{"compound": "gas-phase protolysis Ir(acac)(cod) + N2H4 → Ir(NH2NH)(cod) + Hacac", "system": "Hacac: acetylacetone (enol), acac: acetylacetonate, cod: 1,5-cyclooctadiene", "method": "PBE0-D3(BJ)//ωB97X-D3(BJ)", "remark": "the same calculation in ωB97M-V missed its lab check on activation energies; the saddle lies below the separated products", "enthalpic barrier at 298 K from infinitely separated reactants along the singlet reaction path [kJ mol⁻¹]": 64.5}
{"compound": "Na-for-B substitution in a suspended h-BN monolayer", "method": "r2SCAN+rVV10", "remark": "not checked against measurements", "E_form (neutral, ref. bcc Na and α-B) [eV]": 7.02}
{"compound": "e + CHF=CH → C₂HF + H+ + 2e (dissociative ionization, gas phase)", "system": "parent molecule: 2-fluorovinyl radical", "method": "B2GP-PLYP-D3(BJ)//ωB97X-D3(BJ)", "remark": "not checked against measurements", "0 K thermochemical limit for the reaction [eV]": 15.56}
{"compound": "ordered PbZr₀.₅Ti₀.₅O₃", "space_group": "No. 160", "system": "fluorine at an interstitial site (Fᵢ)", "method": "DD-RSH-CAM", "remark": "a lower state may be missing; a further charge may be stable; this method missed its lab check", "q_min (lowest stable charge state) [e]": -1}
{"compound": "bare Cu(111) slab", "system": "surface Cu atom (bonded to 9 Cu, and to Ge of the adsorbate; 0.1 Å below the adsorbate-free surface's top heavy atom) beside intact adsorbed GeF4, surface coverage 1.14 nm⁻²", "method": "PBEsol ΔSCF on r2SCAN+rVV10 geometries", "remark": "its lab check passed, but had no case like this; at best metastable, as a reacted form is lower", "Cu 2p3/2 core-level binding energy relative to E_F (calibrated against one experimental peak) [eV]": 932.98, "XPS chemical shift of Cu 2p3/2 from the substrate component [eV]": 0.17}
{"compound": "Si substituting for Co at the coincidence interface of Si-terminated CoSi2(111) with Ti(0001)", "system": "one antisite atom per 0.86 nm², matched at 7:12 surface cells, rotated by 10.9°, Ti strained by -2.2% and -2.2%", "method": "DFT (r2SCAN)", "remark": "this method missed its lab check; an idealized interface, with no sites tried inside the Ti; the partner has distorted; the fracture surfaces are metastable; the host has moments that may be an artifact; the interface was relaxed in a higher electronic state; the conductor would break within itself first", "Rice–Wang change in the work of separation per antisite atom on the CoSi₂ fracture surface (negative if embrittling) [eV]": -1.29, "work-of-separation change per unit area with the antisite atom on the CoSi₂ fracture surface [J/m²]": -0.24}
{"compound": "amorphous form of InGaZnO₄", "system": "24 Zn atoms, pristine structure from quench run 8", "method": "LAK on r2SCAN geometries", "remark": "such values missed their lab check; a learned potential made the glass", "mean absolute ⁶⁷Zn quadrupolar coupling constant C_Q over all sites [MHz]": 24.5, "mean abs(C_Q) of ⁶⁷Zn (19 sites, Zn–O CN = 4) [MHz]": 23.4, "mean abs(C_Q) of ⁶⁷Zn (4 sites, Zn–O CN = 5) [MHz]": 22.2}
{"compound": "[Ag(OH)(H₂O)]⁰(aq)", "system": "singlet state, linear geometry", "method": "B3LYP-D4/C-PCM with 12 explicit outer waters", "mean silver–oxygen distance for coordinated OH⁻ [Å]": 2.090, "average Ag–OH₂ bond length [Å]": 2.151, "average number of H-bonds donated to outer-shell waters": 2.5, "mean number of hydrogen bonds donated to the solute by outer-shell water molecules": 2}
{"compound": "an isolated pair of neutral As and Ru atoms", "system": "lowest electronic state found, head-on collision, by centre-of-mass energy", "method": "scalar-relativistic PBE0", "remark": "not checked against measurements", "minimum interatomic separation R_min in a collision at 1 eV [Å]": 1.753, "minimum interatomic separation R_min in a collision at 3 eV [Å]": 1.681, "minimum interatomic separation R_min in a collision at 10 eV [Å]": 1.536, "minimum interatomic separation R_min in a collision at 30 eV [Å]": 1.346, "minimum interatomic separation R_min in a collision at 100 eV [Å]": 1.105, "minimum interatomic separation R_min in a collision at 300 eV [Å]": 0.866}
{"compound": "Al/Co-terminated CoAl(110) with adsorbed Co(CH₂CHCH)", "method": "rev-vdW-DF2", "adsorbate net charge from Bader charge analysis [e]": -1.18, "ΔΦ_ads at an area of 0.91 nm² per adsorbate [eV]": -0.54, "harmonic ν_max of the adsorbate [1/cm]": 3059}
{"compound": "gaseous pentaethoxotantalum (Ta(OEt)5)", "system": "C atom (bonded to 3 H and C; one of 5 alike), isolated gas-phase molecule", "method": "HSE06 ΔSCF on r2SCAN+rVV10 geometries", "remark": "its lab check passed, but lacked some of these elements", "C 1s binding energy (referenced to the vacuum level, calibrated to one measured line) [eV]": 290.36, "C 1s chemical shift referenced to the carbon atom bonded to 4 H in the free CH₄ molecule [eV]": -0.48}
{"compound": "monoclinic ZrO₂(1̄11) hydroxylated to 4.5 bridged OH groups/nm²", "system": "O atom (bonded to C, and to Zr of the surface) of intact adsorbed Mo(CO)6, surface coverage 0.75 nm⁻²", "method": "HSE06 ΔSCF on r2SCAN+rVV10 geometries", "remark": "not checked against measurements", "core-level O 1s binding-energy shift (relative to O bonded to C in gaseous hexacarbonylmolybdenum) [eV]": -0.69}
{"compound": "Ir(OAc)₃⁻(g) → Ir(OAc)₂⁻(g) + OAc(g)", "method": "ωB97M-V//ωB97X-D3(BJ)", "remark": "not checked against measurements", "dissociation energy at 0 K [eV]": 3.64}
{"compound": "amorphous In-Ga-Zn oxide (In:Ga:Zn = 3:2:1)", "system": "In atom (bonded to 6 O at 2.05 to 2.39 Å), defect-free, quenched sample 1", "method": "HSE06 on r2SCAN geometries", "remark": "such values missed their lab check, which had only other elements; a learned potential made the glass", "C_Q(¹¹⁵In) [MHz]": -232}
{"compound": "bulk InAs (F-43m) in which 3.7% of the indium sites are occupied by carbon (impurity density 6.6×10²⁰ cm⁻³)", "system": "non-SOC calculation, ordered array of charge-neutral dopants, undoped r2SCAN+rVV10 cell parameters", "method": "HSE06 on r2SCAN geometries", "remark": "not checked against measurements", "computed host E_g without dopants [eV]": 0.399}
{"compound": "OH-terminated α-cristobalite SiO₂(101), 4.9 single SiOH/nm²", "system": "reaction O-HfCl3* + Me2NNH2 → O-HfCl2(NHNMe2)* + HCl (co-reactant's ligand exchange; following O-H* + HfCl4 → O-HfCl3* + HCl; the grafted Hf is bonded to one O and one OH of the surface), A = 1.63 nm² per surface cell", "method": "HSE06-D3(BJ)//r2SCAN+rVV10", "remark": "not checked against measurements", "ΔE_ads before reaction (negative if bound) [eV]": -1.18, "reaction energy from separated reactants to separated products [eV]": 0.22, "E_rxn with the gaseous product still adsorbed, relative to the separated reactants [eV]": -0.20, "energy needed to release the adsorbed product into the gas phase [eV]": 0.42}
{"compound": "3C-CSi", "space_group": "No. 216", "system": "gadolinium substituting for carbon (Gd_C), defect charge +3, Gd in a relaxed off-site position, scattering by free carriers excluded", "method": "HSE06 (partly with r2SCAN force constants) + T-matrix and Boltzmann transport", "remark": "the same calculation in r2SCAN missed its lab check on dopants that give free carriers; the defect's scattering is probably a little low; may not be converged in the phonon mesh; from a small supercell, whose images affect the defect strongly", "phononic thermal conductivity at 300 K with 1 × 10¹⁷ defects per cubic centimeter [W/mK]": 527, "κ_lat(300 K) at a defect concentration of 1×10¹⁸ cm⁻³ [W/mK]": 473, "lattice thermal conductivity κ_l (300 K, 1e19 defects/cm³) [W/mK]": 302, "k_ph (300 K, defect conc. 1e20 cm⁻³) [W/mK]": 101}
{"compound": "the reaction CNH* → CN* + H* on Co/Si-terminated CoSi(100)", "method": "harmonic transition-state theory on RPBE//rev-vdW-DF2", "log10 of the forward rate constant in s⁻¹ at 200 °C": 0.4, "log10 of the forward rate constant in s⁻¹ at 300 °C": 2.4, "log10 of the forward rate constant in s⁻¹ at 400 °C": 3.7, "base-10 logarithm of the per-site reverse rate constant in s⁻¹ at 300 °C and unit coverages": 7.6}
{"compound": "first intermediate in the aqueous cleavage of the Si-Si bond of Si(SiH3)(CH3)(OH)-SiH3 (a cluster model of silicon with carbon) by HF2⁻", "system": "3 further explicit waters, etchant at 1 mol/L, associative path; at this point: adduct", "method": "ωB97M-V/SMD//B3LYP-D4", "Si-Si Wiberg bond order (bond to the leaving group)": 0.94, "IAO-derived charge of the silicon center [e]": 0.95, "IAO-derived partial atomic charge on the Si being displaced [e]": 0.33, "Wiberg index of the Si–F bond just formed": 0.39}
{"compound": "the gas-phase dissociation SiOCl2⁻ → SiCl2 + O⁻", "method": "ωB97M-V//ωB97X-D3(BJ)", "remark": "not checked against measurements", "dissociation energy at 0 K [eV]": 5.63}
{"compound": "SiO₂/4H-SiC (polar faces, model 2)", "system": "C atom (bonded to 3 Si at 1.79 to 1.80 Å; 0.0 Å from the defect's centre; 0.8 Å into the 4H-SiC from the interface at the C face (000-1) of 4H-SiC) at a C dangling bond (backed by three Si) (charge -1; 0.8 Å into the 4H-SiC from the interface at the C face (000-1) of 4H-SiC) in a stack", "method": "r2SCAN ΔSCF on HSE06 geometries", "remark": "atoms' shifts narrowly missed their lab check; one small model of the interface", "E_B(C 1s, with defect) − E_B(C 1s, same atom without defect) [eV]": -2.29}
{"compound": "Si-Si bond oxidation by peracetic acid in water (Si cluster model Si(SiH₃)₂(OH)-SiH₃)", "system": "multistep oxidation in 1 M etchant with 3 extra explicit solvent waters", "method": "ωB97M-V/C-PCM//B3LYP-D4", "remark": "this method missed its lab check", "complexation free energy at 25 °C (reactant complex minus separated reactants) [kJ mol⁻¹]": 27.8, "first transition-state free energy referenced to the reactants at infinite separation (silicon–oxygen bond formation, 25 °C) [kJ mol⁻¹]": 90.3, "free energy ΔG of the reaction intermediate referenced to infinitely separated reactants (adduct, 25 °C) [kJ mol⁻¹]": 86.0, "G_rel of TS2 (Si–O formation, Si–Si and O–O scission, 25 °C, zero at isolated reactants) [kJ mol⁻¹]": 94.8, "relative Gibbs energy of the post-reaction complex (25 °C, separated reactants as zero) [kJ mol⁻¹]": -506.3}
{"compound": "the reaction MoF5(g) + 5/8 Si2Cl6(g) + 15/8 H2(g) → Mo(s) + 5/4 SiF4(g) + 15/4 HCl(g)", "method": "RPBE//rev-vdW-DF2", "remark": "this method missed its lab check, putting depositions too far uphill", "ΔE_rxn (electronic) [eV]": -2.61, "free energy change of the reaction at 200 °C, 1 bar of each gas [eV]": -3.39, "free energy change of the reaction at 300 °C, 1 bar of each gas [eV]": -3.56, "free energy change of the reaction at 400 °C, 1 bar of each gas [eV]": -3.72}
{"compound": "bond scission in adsorbed C₂H₄ to give 2 CH₂* on the Si/Ti-terminated surface of Ti₅Si₃(0001)", "method": "harmonic transition-state theory on RPBE//rev-vdW-DF2", "remark": "its magnetic state may differ from rev-vdW-DF2's; the program warned about an electronic state", "log10 of the forward rate constant in s⁻¹ at 200 °C": -0.3, "log10 of the forward rate constant in s⁻¹ at 300 °C": 2.1, "log10 of the forward rate constant in s⁻¹ at 400 °C": 3.8, "base-10 logarithm of the per-site reverse rate constant in s⁻¹ at 300 °C and unit coverages": -1.8, "common logarithm of the reaction probability per molecule striking the surface from the gas at 300 °C": -5.6}
{"compound": "O vacancy near the interface of orthorhombic Hf₀.₅Zr₀.₅O₂(100) on amorphous SiO₂", "system": "1.8 Å from interface 1 on the o-Hf₀.₅Zr₀.₅O₂ side, site with 2 Hf and 1 Zr neighbours", "method": "HISS", "remark": "one site in one model; one charge is only metastable; the defect moves or rebonds away from this site; the same calculation in HSE06 missed its lab check", "defect charge transition energy (+2/+1) above the valence band edge of orthorhombic Hf₀.₅Zr₀.₅O₂ [eV]": 6.71}
{"compound": "amorphous Al2O3 with 7.2 OH per nm²", "system": "pyrrole adsorbed, 1.11 nm² cell", "method": "HSE06-D3(BJ)//r2SCAN+rVV10", "remark": "not checked against measurements; includes a surface proton's move; one patch of a glass that a learned potential made; the slab has a lower form", "adsorption energy for molecular (undissociated) adsorption, negative if favorable [eV]": -1.08}
{"compound": "a-In–Ga–Zn–O with cation ratio In:Ga:Zn = 3:1:2", "system": "In atom (bonded to 6 O; 3.97 Å from the defect) at an O vacancy holding one H (charge -1; as H on metal; the missing O was bonded to 3 In and 1 Zn; nearest metals In at 1.7 Å, In at 2.1 Å, In at 2.5 Å, In at 2.7 Å and Zn at 3.7 Å)", "method": "DFT (r2SCAN)", "remark": "not checked against measurements; a learned potential made the glass; it may ionize in a larger cell; metals trap two of the electrons, and in HSE06 such forms are almost never as stable as charge +1; without the cell's charged background, about 0.2 eV higher per unit of positive charge; with the core hole its sign may differ", "initial-state indium 1s core-electron binding energy minus its mean value in the film without defects [eV]": -0.20, "initial-state chemical shift of the In 1s XPS binding energy from the same atom's defect-free value [eV]": 0.03}
{"compound": "the reaction cyclo[CH2CH2CHCHCH]* → CpH* + H* on Al-terminated θ-CuAl2(001)", "method": "RPBE//rev-vdW-DF2", "intrinsic activation energy of the surface step, from the adsorbed reactant [eV]": 1.17}
{"compound": "rock-salt MgO with 1 Be for Mg in 16 formula units", "system": "(111) film at +1% biaxial strain, space group Cm, pseudocubic axes a ≤ b ≤ c", "method": "DFT (LDA)", "remark": "not checked against measurements", "a [Å]": 4.169, "b-axis lattice constant [Å]": 4.170, "unit-cell dimension c [Å]": 4.170, "V/f.u. [Å³]": 18.12, "max. cell-angle deviation from 90° [°]": 0.7}
{"compound": "amorphous In-Ga oxide (In:Ga = 2:1)", "system": "O atom (bonded to 2 In and 2 Ga at 2.03 to 2.21 Å), defect-free, quenched sample 2", "method": "DFT (r2SCAN)", "remark": "such values missed their lab check; a learned potential made the glass; the sign means little, as η is near 1", "C_Q(¹⁷O) [MHz]": -2.94, "asymmetry η_Q of the quadrupole coupling tensor": 0.91}
{"compound": "CF2O adsorbed on Ru(0001)", "method": "optB88-vdW//rev-vdW-DF2", "remark": "the same calculation in rev-vdW-DF2 missed its lab check; some starts fell apart, so it may be short-lived", "surface binding energy of the adsorbate, E_b (negative if bound) [eV]": -0.91, "formation energy ΔE_f with respect to gaseous H₂O, CH₄, HF and H₂ [eV]": 1.77}
{"compound": "short-circuited TiN(111)/Hf₀.₅Zr₀.₅O₂(001)/TiN(111) capacitor with a polar Pca2_1 film and Ti-terminated electrodes", "system": "8 cation planes thick, ordered alloy, rock-salt TiN strained to fit the film, abrupt single-domain model, polarization counted from cubic fluorite, polarized from bottom to top, with one O vacancy between cation planes 4 and 5 from the bottom, on a site that is fourfold in the bulk, one per 79 Å², neutral cell, planes counted from the interface that the polarization points away from", "method": "r2SCAN+rVV10", "remark": "not checked against measurements; the film became distorted at an interface", "cation ⟨q_Bader⟩ in cation layer 7 [e]": 2.54, "cation ⟨q_Bader⟩ in cation layer 8 [e]": 1.96}